Simulation summary

We ran r²SCAN on Lu3Ni2Ga4 (space group Pnma) and found that its atomic volume is 17.6 Å³ per atom. When monoclinic Sc8SbSi7O28 (space group Cm, #8) is calculated with PBEsol (remark: the magnetic order is undecided), the maximum local magnetic moment is 0.18 μB, the μ_0M_s is 0.02 T and the energy change from FM to the most stable non-FM ordering is 0.0 meV per magnetic atom. We ran r²SCAN on the neutral sulfur vacancy (V_S) in cubic CoAsS (cobalt sulfarsenide) (space group P213, #198) (S-rich) and found that its E_form is 3.48 eV. When the (100) facet of orthorhombic V20BeSi4C7 (space group Cmm2, #35) is calculated with r²SCAN, the surface formation energy is 3.09 J/m2. When Cu2AlBS4 (space group I-4) is calculated with HSE06, the theoretical bandgap is 3.00 eV. When tetragonal AgCuAl2S4 (space group I-42m, #121) is calculated with r2SCAN+rVV10, the theoretical bandgap is 1.82 eV. We ran band alignment in G0W0 (on r2SCAN's bands) on the (01-1) facet of triclinic BiZrO4 (space group P-1, #2) (remark: about 0.4 eV more on a face of like energy) and found that its E_CBM − E(H⁺/H₂) at pH 7 (G0W0, vacuum energy scale) is -0.56 eV and its limiting driving force for water splitting at pH 7 on the most stable surface (G0W0) is -0.56 eV. When tetragonal Y2SnTe (space group P4/mmm, #123) is calculated with r2SCAN+rVV10, the elongation of the Wulff polyhedron is 1.06, the flatness of the equilibrium crystal shape is 1, the fraction of the Wulff shape covered by the predominant {hkl} family is 68 %, the Wulff-shape surface energy Σγ_hkl A_hkl/ΣA_hkl is 0.745 J/m2, the E_form (5 nm NP) is -1.077 eV per atom and the sphericity (Wulff construction) is 0.81.